Computed values

With r2SCAN, we obtain for InVF6 (Fm-3m, no. 225) a magnetic moment of 0.25 μB per atom.
Calculations on MnFe2Pt2Ni5 (P4mm) (-3.6% uniaxial strain along [001], other dimensions held) with PBEsol yield a magnetic moment of 1.15 μB per atom.
With PBEsol, we obtain for Co2CrGaO6 (R3, no. 146) ((0001) plane strained biaxially by -0.8%) a magnetic moment of 0.30 μB per atom.
With BLYP, we obtain for Co4PtPd2Ni3 (P4mm, no. 99) a magnetic moment of 0.98 μB per atom.
Calculations on Co5Ni (Cmmm, no. 65) (+1.6% strain along [100], no Poisson relaxation) with LDA yield a magnetic moment of 1.45 μB per atom.
Calculations on FeCo3Al4 (P4/mmm) with OFR2 yield a magnetic moment of 0.03 μB per atom.
Calculations on CrPt2In (P4/mmm) (-2.4% biaxial strain in the (001) plane) with MN15-L yield a magnetic moment of 0.00 μB per atom.
Calculations on RhCo3Ag3Cu (P-4m2, no. 115) with r2SCAN (remark: doubtful: it relaxed to a cell whose proportions differ from the given one's by over 8%) yield a magnetic moment of 0.83 μB per atom.